Computed values

With hybrid DFT (HSE06), we obtain for orthorhombic aluminum monoselenide (AlSe) [Pnnm] a computed direct gap E_g^dir of 2.35 eV.
With r²SCAN+rVV10, we obtain for tetragonal CdInPSe4 [I-4] a magnetic moment per atom of 0.0 μB per atom.
Calculations on rhombohedral MgAl2Te4 [R-3m] with optB86b-vdW yield a cell volume per atom of 31 Å³ per atom.
Calculations on LiAuSn [P63/mmc] with DFT-PBEsol yield a phonon-limited resistivity along the most conductive direction at room temperature of 12.79 uOhm cm, an electrical resistivity anisotropy ratio (max/min) of 1.56, an electron-phonon resistivity at 77 K in the Ziman approximation of 3.71 uOhm cm, a phonon-limited temperature coefficient of resistivity α (300 K) of 0.34 % per K, a Drude scattering time τ at room temperature of 7.1 fs and an unscreened plasma energy ħω_p calculated with the PBEsol functional of 6.40 eV.